hybrid DFT (HSE06) gives hexagonal vanadium gold aluminum boride V₄AuAlB₂ [P6̄m2, no. 187] a formation energy of -0.36 eV/atom.
EAM (force field) predicts that monoclinic intermetallic FeCo₄Ni₂Pd [Pm, no. 6] has a bulk modulus of 163 GPa.
DFT (LDA) predicts that orthorhombic cobalt gallium germanide CoGaGe [Pnma, no. 62] (under biaxial strain of -2.25% in the (001) plane) has a density of states within about 0.4 eV of the Fermi level of 0.591 states/eV per atom.
DFT-PBEsol gives CdSc4P4Se [R3m] a mean electron effective mass of 2.45 m_e.
DFT (r2SCAN) predicts that orthorhombic intermetallic Y₄Pt₃Ga [Pmm2, no. 25] (under biaxial strain of -2% in the (001) plane) has a density of states within about 0.2 eV of the Fermi level of 0.714 states/eV per atom, an energy relative to the unstrained cell of 7.102 meV/atom and a mean in-plane stress, positive in tension of -2.492 GPa.
M05-2X predicts that trigonal Cd₃Zn₃Se₅Te [P3m1, no. 156] ((0001) biaxial strain, ε_∥ = +1.6%, ε_⊥ = 0) has a calculated band gap of 3.70 eV.
DFT-PBEsol gives monoclinic Ge₆S₃Se₂Te [Cm, no. 8] (under biaxial strain of +1.2% in the (001) plane) (remark: doubtful: the gap is so narrow that the bands may be crossed or inverted) a calculated smallest direct gap of 0.115 eV.
DFT (LDA) gives orthorhombic lithium cobalt fluoride LiCoF₄ [Cmmm, no. 65] (remark: not the ground state) a net magnetic moment of 0.00 μB/atom.